{"compound": "rhombohedral LaAlO3", "space_group": "R-3c", "system": "H_i–v_Al", "method": "HSE", "remark": "the host may rearrange around v_Al–H_i(0); a level of v_Al–H_i may be missing", "metastable ε(0/-) − Ev [eV]": 1.16, "metastable Ec − ε(0/-) [eV]": 4.31}
{"compound": "RbHgRuBr6", "space_group": "P312", "method": "r²SCAN+rVV10", "magnitude of the Hg quadrupole coupling constant [MHz]": 66.1, "highest NQR transition frequency for Hg [MHz]": 33.1, "Vzz(Ru) [×10²¹ V/m²]": 17.5, "η of the EFG at Ru": 0.08, "magnitude of the Ru quadrupole coupling constant [MHz]": 194, "highest NQR transition frequency for Ru [MHz]": 58.3}
{"compound": "VCr", "space_group": "Imma", "method": "r²SCAN with spin–orbit coupling", "magnetocrystalline anisotropy constant [MJ/m³]": 0.098, "MCA energy [meV per magnetic atom]": 0.0077}
{"compound": "SrBiO3", "space_group": "R3", "method": "r²SCAN", "polaron mass for electrons [m₀]": 9.6}
{"compound": "film of a-Al0.9Tm0.1O1.5 on GaN", "method": "r²SCAN", "remark": "a learned potential made the glass", "mass density of the insulator [g/cm3]": 3.791, "ion-clamped dielectric constant of the insulator": 2.820}
{"compound": "AgCuS", "space_group": "Cmcm", "system": "electrons in the conduction band", "method": "HSE06 with spin–orbit coupling", "(PF/τ)_max (300 K) [×10¹⁰ W/(m K² s)]": 24}
{"compound": "Sc5CoAu2", "space_group": "Pbam", "method": "r²SCAN", "Vzz(Au) [×10²¹ V/m²]": -29.0, "η of the EFG at Au": 0.37}
{"compound": "Y5Al2Bi", "space_group": "I4/mcm", "method": "r²SCAN", "electron count per formula unit in the interstitial region": 0.12}
{"compound": "AuRuF6", "space_group": "C2/m", "method": "r²SCAN+rVV10", "Vzz(Au) [×10²¹ V/m²]": -6.64, "η of the EFG at Au": 0.41, "magnitude of the Au quadrupole coupling constant [MHz]": 87.8, "highest NQR transition frequency for Au [MHz]": 45.1}
{"compound": "film of a-TiO2 on InAs", "method": "r²SCAN", "remark": "a learned potential made the glass; this method failed its lab check", "mass density of the insulator [g/cm3]": 3.211, "ion-clamped dielectric constant of the insulator": 4.547}
{"compound": "Au2Zn", "space_group": "I4/mmm", "system": "197Au Mössbauer spectrum", "method": "r²SCAN", "nuclear quadrupole splitting of Au [mm/s]": 0.35, "Vzz(Au) [×10²¹ V/m²]": 3.28, "η of the EFG at Au": 0.00}
{"compound": "Ba4PtAu", "space_group": "C2/c", "system": "Au-197 Mossbauer data", "method": "r²SCAN+rVV10", "nuclear quadrupole splitting of Au [mm/s]": 0.35, "Vzz(Au) [×10²¹ V/m²]": 3.23, "η of the EFG at Au": 0.44}
{"compound": "GdLu(PO4)2", "space_group": "I-4m2", "method": "r²SCAN with spin–orbit coupling", "magnetocrystalline anisotropy constant [MJ/m³]": 0.049, "MCA energy [meV per magnetic atom]": 0.044}
{"compound": "Ca2BiVO6", "space_group": "Cmc21", "system": "Mo_V, at the allowed chemical potentials that minimize its formation energy", "method": "r²SCAN with HSE06 band edges", "defect formation energy of the +1 charge state for EF at the valence band edge [eV]": -1.67, "defect formation energy of the 0 charge state for EF at the valence band edge [eV]": 1.19, "defect formation energy of the -1 charge state for EF at the valence band edge [eV]": 4.84}
{"compound": "Ag2MgGeO4", "space_group": "I-4", "method": "r²SCAN", "Ag c-axis RMS displacement at 298 K [Å]": 0.220, "square root of the mean-square displacement (MSD) of Ag along an axis normal to c at 298 K [Å]": 0.145, "Mg c-axis RMS displacement at 298 K [Å]": 0.112, "square root of the mean-square displacement (MSD) of Mg along an axis normal to c at 298 K [Å]": 0.109, "Ge c-axis RMS displacement at 298 K [Å]": 0.107, "square root of the mean-square displacement (MSD) of Ge along an axis normal to c at 298 K [Å]": 0.098}
{"compound": "Hf2Fe2In", "space_group": "Cmmm", "method": "r²SCAN with spin–orbit coupling", "m_orb(Hf) for M ∥ c [Bohr magnetons]": -0.026, "m_orb(In) for M ∥ c [Bohr magnetons]": -0.003, "orbital magnetic moment of hafnium with spins along the a axis [Bohr magnetons]": -0.024, "orbital magnetic moment of indium with spins along the a axis [Bohr magnetons]": -0.002}
{"compound": "Mg2CdSe3", "space_group": "Cc", "method": "r²SCAN+rVV10", "u_rms(Se) along a at 298 K [Å]": 0.119, "u_rms(Se) along b at 298 K [Å]": 0.118, "Se c-axis RMS displacement at 298 K [Å]": 0.119}
{"compound": "Ag2AuSnTe4", "space_group": "I-42m", "system": "Au-197 Mossbauer data", "method": "r²SCAN+rVV10", "nuclear quadrupole splitting of Au [mm/s]": 0.26, "Vzz(Au) [×10²¹ V/m²]": 2.44, "η of the EFG at Au": 0.00}
{"compound": "RbK3Au2Bi2", "space_group": "Pm", "method": "r²SCAN+rVV10", "magnitude of the Au quadrupole coupling constant [MHz]": 572, "highest NQR transition frequency for Au [MHz]": 286}
{"compound": "LaIr4Sn6", "space_group": "I-42m", "system": "193Ir Mössbauer spectrum", "method": "r²SCAN", "nuclear quadrupole splitting of Ir [mm/s]": -1.13, "Vzz(Ir) [×10²¹ V/m²]": -7.00, "η of the EFG at Ir": 0.56}
{"compound": "Cs3BP2", "space_group": "C2/c", "system": "holes in the valence band", "method": "HSE06 with spin–orbit coupling", "(PF/τ)_max (600 K) [×10¹⁰ W/(m K² s)]": 16, "(PF/τ)_max (900 K) [×10¹⁰ W/(m K² s)]": 17}
{"compound": "BiAuSnTe3", "space_group": "P21/m", "method": "r²SCAN+rVV10", "magnitude of the Au quadrupole coupling constant [MHz]": 123, "highest NQR transition frequency for Au [MHz]": 66.1}
{"compound": "MnPt6Ga", "space_group": "P4/mmm", "method": "r²SCAN with spin–orbit coupling", "m_orb(Mn) for M ∥ c [Bohr magnetons]": 0.025, "Mn orbital moment for magnetization along [110] [Bohr magnetons]": 0.030}
{"compound": "CrSb2", "space_group": "P-1", "method": "r²SCAN", "Vzz(Cr) [×10²¹ V/m²]": 1.70, "η of the EFG at Cr": 0.86, "magnitude of the Cr quadrupole coupling constant [MHz]": 6.17, "highest NQR transition frequency for Cr [MHz]": 3.44}